Calculated properties

Calculations on an O atom (neighbours Zn at 2.05 Å (which has 4 O), In at 2.08 Å (5 O), In at 2.17 Å (6 O), In at 2.18 Å (6 O)) in a-InGaZnO (In:Ga:Zn = 5:1:6) (defect-free, melt-quenched sample 1, broadened by 1 eV, energy scale aligned to the experimental peak of ZnO) with LAK with a full core hole on r2SCAN geometries (remark: such values missed their lab check; a learned potential made the glass) yield a rising-edge energy at 0.25 Mb in the O K-edge absorption spectrum of 531.65 eV, a center of mass of the O K-edge XAS spectrum between 528 and 548 eV of 538.33 eV, a location of the 1st of 2 maxima in the O K-edge absorption cross-section of 534.3 eV and a position of the 2nd of 2 oxygen K-edge absorption peaks of 537.4 eV. With r2SCAN ΔSCF on r2SCAN+rVV10 geometries, we obtain for an O atom (in C6H18N3O3Zr; bonded to C and O) of the adsorbed product of the step O-Zr(NMe2)3* + O3 → O-Zr(NMe2)2(NMeCH2-OOOH)* (earlier: Zr(NMe2)4 binds at O-H and loses NMe2 as HNMe2) on hydroxylated (-111) face of monoclinic-phase ZrO2 bearing 4.5 bridging OH groups per square nanometer (at a coverage of 0.75/nm²) (remark: not checked against measurements; the product may have lower forms) an initial-state term of ΔE_B(O 1s) relative to O bonded to O in gaseous O3 of -0.97 eV.